{"formula": "amorphous InGaZnO4 of low density (5.24 g/cm³)", "case": "In atom (bonded to 6 O at 2.04 to 2.44 Å), defect-free, quenched sample 4", "xc": "HSE06 on r²SCAN geometries", "remark": "such values missed their lab check, which had only other elements; a learned potential made the glass; the sign means little, as η is near 1", "quadrupole coupling C_Q of ¹¹⁵In [MHz]": 352}